First-principles data

PBEsol ΔSCF on r2SCAN+rVV10 geometries predicts that an O atom (in C2CoNO3; bonded to C; one of 2 alike) of the adsorbed product of the step Co(CO)3(NO) → Co(CO)2(NO)* + CO on NH₂/NH-terminated β-Si₃N₄(0001) with 6.0 NH₂ nm⁻² and 6.0 NH nm⁻² (areal coverage of 0.67 per square nanometer) (remark: its lab check passed, but had no case like this; the product may have lower forms; less sure, as electrons probably drifted into a level that the hole pulls down) has an EB(O 1s) (adsorbate-free surface E_vac = 0, calibrated to one experimental line) of 537.27 eV.

HSE06 ΔSCF on r2SCAN+rVV10 geometries gives an O atom (in C5HF6O2; bonded to C, and to Zn of the surface) of reacted hexafluoroacetylacetone (enol) (split into C5HF6O2 (on Zn) and H (on O)) on wurtzite ZnO(101̄0) hydroxylated to 3.0 terminal and 3.0 bridging OH plus 3.0 adsorbed H₂O per nm² (areal coverage of 0.75 per square nanometer) (remark: its lab check passed, but had no case like this; other products may be lower) an EB(O 1s) (adsorbate-free surface E_vac = 0, calibrated to one experimental line) of 536.62 eV and a ΔEB(O 1s) relative to the substrate line of 1.67 eV.

PBEsol ΔSCF on r2SCAN+rVV10 geometries predicts that a surface O atom (bonded to H and 2 La, and to Ti of the adsorbate; 0.1 Å above the adsorbate-free surface's top heavy atom) beside the adsorbed product of the step O-H* + Ti(NMe2)4 → O-Ti(NMe2)3* + HNMe2 on hydroxylated hexagonal La₂O₃(0001) surface at a coverage of 10.0 OH nm⁻² (areal coverage of 0.83 per square nanometer) (remark: its lab check passed, but had no case like this; one of several forms of this termination; the surface is metastable, as it has a lower form; the product may have lower forms; a little less sure, as it converged slowly) has an EB(O 1s) (adsorbate-free surface E_vac = 0, calibrated to one experimental line) of 534.54 eV.

PBEsol ΔSCF on r2SCAN+rVV10 geometries predicts that a surface O atom (bonded to Si, and to Sb of the adsorbate; 0.4 Å below the adsorbate-free surface's top heavy atom) beside the adsorbed product of the step O-SbCl2* + Se(SiMe3)2 → O-SbCl(Se(SiMe3))* + SiMe3Cl (earlier: SbCl3 binds at O-H and loses Cl as HCl) on α-cristobalite SiO₂(101) surface with 4.9 single silanol groups per nm² (areal coverage of 0.61 per square nanometer) (remark: its lab check passed, but had no case like this; the product may have lower forms; less sure, as electrons probably drifted into a level that the hole pulls down) has an EB(O 1s) (adsorbate-free surface E_vac = 0, calibrated to one experimental line) of 536.82 eV and a ΔEB(O 1s) relative to the substrate line of -1.12 eV.

HSE06 ΔSCF on r2SCAN+rVV10 geometries predicts that a surface O atom (bonded to H and Al, and to W of the adsorbate; donating 2 H bonds to O; 0.7 Å above the adsorbate-free surface's top heavy atom) beside intact adsorbed WOCl4 on hydroxylated α-Al₂O₃ (0001) facet with bridge-bonded OH at a surface concentration of 15.3/nm² (areal coverage of 0.73 per square nanometer) (remark: its lab check passed, but had no case like this; a bond of the surface opens) has an EB(O 1s) (adsorbate-free surface E_vac = 0, calibrated to one experimental line) of 536.21 eV and a ΔEB(O 1s) relative to the substrate line of 2.05 eV.

r2SCAN ΔSCF on r2SCAN+rVV10 geometries predicts that an O atom (in C6MoO5; bonded to C; one of 4 alike) of reacted Mo(CO)6 (split into C6MoO5 (on Si and Ti) and O (on Si and Ti)) on clean (001) face of TiSi₂ in the C54 structure (areal coverage of 0.64 per square nanometer) (remark: its lab check passed, but had no case like this; the thin slab distorts; the surface is metastable, as it has a lower form; other products may be lower) has an O 1s binding energy (referenced to the Fermi level, calibrated to one measured line) of 532.55 eV.

r2SCAN ΔSCF on r2SCAN+rVV10 geometries gives an O atom (in OH; bonded to H, and to Pt of the surface) of reacted acetic acid (split into C2H3O (on O and Pt) and OH (on Pt)) on p(2×2)-O/Pt(111) (0.25 ML, fcc hollow) (areal coverage of 0.94 per square nanometer) (remark: other products may be lower) an O 1s binding energy (referenced to the Fermi level, calibrated to one measured line) of 529.35 eV.

r2SCAN ΔSCF on r2SCAN+rVV10 geometries gives a surface O atom (bonded to H and 2 Hf; 0.2 Å below the adsorbate-free surface's top heavy atom) beside reacted NF3 (split into NO (with O from the slab, on O) and 3 × F (on Hf)) on monoclinic HfO₂(001) hydroxylated to 7.6 bridged OH groups/nm² (areal coverage of 0.95 per square nanometer) (remark: its lab check passed, but had no case like this; other products may be lower) an EB(O 1s) (adsorbate-free surface E_vac = 0, calibrated to one experimental line) of 537.52 eV, a ΔEB(O 1s) relative to the substrate line of 2.22 eV, an O 1s XPS shift due to initial-state effects, measured from the substrate's own peak of 1.01 eV and a final-state term of ΔEB(O 1s) relative to the substrate peak of 1.21 eV.

r2SCAN ΔSCF on r2SCAN+rVV10 geometries predicts that an O atom (in C5O5W; bonded to C; one of 5 alike) of reacted W(CO)6 (split into C5O5W (on Cu) and CO (on Cu)) on clean Cu(100) surface (areal coverage of 0.99 per square nanometer) (remark: its lab check passed, but had no case like this; other products may be lower) has an O 1s binding energy (referenced to the Fermi level, calibrated to one measured line) of 532.11 eV.

r2SCAN ΔSCF on r2SCAN+rVV10 geometries predicts that an O atom (in ClMoO2; bonded to Mo; one of 2 alike) of the adsorbed product of the step Ge-H* + MoO2Cl2 → Ge-MoO2Cl* + HCl on H-capped Ge(111) with H bonded 1:1 to the top-layer Ge atoms (areal coverage of 0.80 per square nanometer) (remark: its lab check passed, but had no case like this; the product may have lower forms; less sure, as electrons probably drifted into a level that the hole pulls down) has an EB(O 1s) (adsorbate-free surface E_vac = 0, calibrated to one experimental line) of 535.22 eV.

PBEsol ΔSCF on r2SCAN geometries predicts that an O atom (bonded to 2 Hf at 2.01 to 2.04 Å and 1 Ti at 2.14 Å; 3.0 Å from the defect's centre; 2.1 Å into the monoclinic HfO2(010) from the electrode's outer plane) at Al on Hf's site (3.3 Å into the monoclinic HfO2(010) from the electrode's outer plane) in a stack of TiN(001)/monoclinic HfO₂(010)/TiN(001) capacitor (remark: atoms' shifts narrowly missed their lab check; one small model of the interface; the stack has a lower, rebuilt form; the oxide's binding energies are probably too high) has an O 1s BE (vs. EF, calibrated to one measured line) of 530.84 eV.

r2SCAN ΔSCF on r2SCAN+rVV10 geometries gives a surface O atom (bonded to In, and to W of the adsorbate; 0.6 Å above the adsorbate-free surface's top heavy atom) beside the adsorbed product of the step O-H* + WF6 → O-WF5* + HF on hydroxylated bixbyite In₂O₃(111) substrate with 3.4 × 10¹⁴ bridging OH groups/cm² (areal coverage of 0.56 per square nanometer) (remark: its lab check passed, but had no case like this; the product may have lower forms; less sure, as electrons probably drifted into a level that the hole pulls down) an EB(O 1s) (adsorbate-free surface E_vac = 0, calibrated to one experimental line) of 536.28 eV, a ΔEB(O 1s) relative to the substrate line of 2.41 eV and a final-state term of ΔEB(O 1s) relative to the substrate peak of 0.49 eV.

HSE06 ΔSCF on r2SCAN+rVV10 geometries gives a surface O atom (bonded to 2 Ti, and to Mg of the adsorbate; level with the adsorbate-free surface's top heavy atom; one of 2 alike) beside intact adsorbed MgCp2 on pristine (101) facet of anatase TiO₂ (areal coverage of 0.86 per square nanometer) (remark: its lab check passed, but had no case like this; partly dissociated, with a bond stretched by over 18%) an EB(O 1s) (adsorbate-free surface E_vac = 0, calibrated to one experimental line) of 535.59 eV and a ΔEB(O 1s) relative to the substrate line of -0.06 eV.

PBEsol ΔSCF on r2SCAN+rVV10 geometries predicts that a surface O atom (bonded to 3 Ru, and to Ru of the adsorbate; 0.1 Å above the adsorbate-free surface's top heavy atom) beside intact adsorbed (benzene)(1,3-cyclohexadiene)ruthenium on (2×2)-O/Ru(0001) (0.25 ML, hcp hollow) (areal coverage of 0.99 per square nanometer) (remark: its lab check passed, but had no case like this; partly dissociated, with a bond stretched by over 18%; at best metastable, as a reacted form is lower) has an O 1s binding energy (referenced to the Fermi level, calibrated to one measured line) of 530.66 eV.

HSE06 ΔSCF on r2SCAN+rVV10 geometries gives an O atom (in HO2; bonded to O, and to S of the surface) of reacted O3 (split into HO2 (with H from the slab, on S) and HOS (with SH from the slab, on Zn)) on zinc-blende ZnS(110) with as many H₂S as top-layer Zn, one in three dissociated to SH and H (areal coverage of 0.82 per square nanometer) (remark: its lab check passed, but had no case like this; the surface is metastable, as it has a lower form; other products may be lower; less sure, as electrons probably drifted into a level that the hole pulls down) an EB(O 1s) (adsorbate-free surface E_vac = 0, calibrated to one experimental line) of 539.57 eV.

PBEsol ΔSCF on r2SCAN+rVV10 geometries gives an O atom (bonded to C, and to Mg of the surface; one of 2 alike) of intact adsorbed Mo(CO)6 on clean (100) surface of MgO (areal coverage of 0.71 per square nanometer) (remark: its lab check passed, but had no case like this; a bond of the surface opens) an EB(O 1s) (adsorbate-free surface E_vac = 0, calibrated to one experimental line) of 537.50 eV and a ΔEB(O 1s) relative to the substrate line of 3.46 eV.

PBEsol ΔSCF on r2SCAN+rVV10 geometries gives a surface O atom (bonded to 3 Zr, and to S of the adsorbate; 0.2 Å below the adsorbate-free surface's top heavy atom) beside reacted SF4 (split into F3S (on O and Zr) and F (on Zr)) on bare monoclinic ZrO2(-111) (coverage 0.75 per nm²) (remark: its lab check passed, but had no case like this; other products may be lower) an EB(O 1s) (adsorbate-free surface E_vac = 0, calibrated to one experimental line) of 538.43 eV and a ΔEB(O 1s) relative to the substrate line of 3.09 eV.

HSE06 ΔSCF on r2SCAN+rVV10 geometries gives an O atom (in C6O5W; bonded to C, and to Al of the surface; O-C 1.21 Å, O-surface Al 1.94 Å) of reacted W(CO)6 (split into C6O5W (on Al and N) and O (on Al)) on bare AlN(10-10) (coverage 1.08 per nm²) (remark: its lab check passed, but had no case like this; other products may be lower) an EB(O 1s) (adsorbate-free surface E_vac = 0, calibrated to one experimental line) of 537.86 eV.

PBEsol ΔSCF on r2SCAN+rVV10 geometries gives a surface O atom (bonded to 2 Sn, and to Al of the adsorbate; 0.7 Å below the adsorbate-free surface's top heavy atom) beside the adsorbed product of the step O-H* + AlMe3 → O-AlMe2* + CH4 on SnO₂(110) (rutile), hydroxylated, with 4.7 terminal OH/nm² and 4.7 bridging OH/nm² (areal coverage of 0.78 per square nanometer) (remark: its lab check passed, but had no case like this; the product may have lower forms) an EB(O 1s) (adsorbate-free surface E_vac = 0, calibrated to one experimental line) of 536.16 eV and a ΔEB(O 1s) relative to the substrate line of 0.22 eV.

r2SCAN ΔSCF on r2SCAN+rVV10 geometries predicts that a surface O atom (bonded to Zn and Ga, and to Si of the adsorbate; 0.5 Å below the adsorbate-free surface's top heavy atom) beside intact adsorbed SiH2(NHtBu)2 on amorphous InGaZnO4 with 6.9 OH per nm² (coverage 0.43 per nm²) (remark: its lab check passed, but had no case like this; one small patch, and a learned potential made the glass; the surface is metastable, as it has a lower form; a bond of the surface opens) has an EB(O 1s) (adsorbate-free surface E_vac = 0, calibrated to one experimental line) of 535.43 eV, a ΔEB(O 1s) relative to the substrate line of 0.88 eV, an O 1s XPS shift due to initial-state effects, measured from the substrate's own peak of 0.18 eV and a final-state term of ΔEB(O 1s) relative to the substrate peak of 0.70 eV.

PBEsol ΔSCF on r2SCAN+rVV10 geometries gives an O atom (in C6O5W; bonded to C; 5.1 Å above the adsorbate-free surface's top heavy atom; one of 2 alike) of reacted W(CO)6 (split into C6O5W (on Ga and N) and O (on Ga)) on clean (101̄0) surface of GaN (areal coverage of 1.01 per square nanometer) (remark: its lab check passed, but had no case like this; other products may be lower) an EB(O 1s) (adsorbate-free surface E_vac = 0, calibrated to one experimental line) of 537.96 eV.

r2SCAN ΔSCF gives an O atom (bonded to 2 Zr at 2.02 to 2.20 Å and 1 W at 2.09 Å; 2.4 Å from the defect's centre; 1.8 Å into the orthorhombic Hf0.5Zr0.5O2 from the electrode's outer plane that the polarization points towards) at F on O's site (2.4 Å into the orthorhombic Hf0.5Zr0.5O2 from the electrode's outer plane that the polarization points towards) in a stack of orthorhombic Hf0.5Zr0.5O2 between W(001) electrodes with 6.0 more O per nm² (remark: atoms' shifts narrowly missed their lab check; one small model of the interface; the stack has a lower, rebuilt form; the oxide's binding energies are probably too high) an O 1s BE (vs. EF, calibrated to one measured line) of 530.28 eV.

PBEsol ΔSCF on r2SCAN+rVV10 geometries gives an O atom (in O3Ru; bonded to Ru, and to Si and Ge of the surface; one of 2 alike) of reacted RuO4 (split into ORu (on Ge and Si), 2 × O (on Ge and Si) and O (on Si)) on clean p(2×2)-reconstructed Si₀.₅Ge₀.₅(100) surface with asymmetric dimers (areal coverage of 0.82 per square nanometer) (remark: its lab check passed, but had no case like this; one random arrangement of the alloy; other products may be lower) an EB(O 1s) (adsorbate-free surface E_vac = 0, calibrated to one experimental line) of 535.46 eV.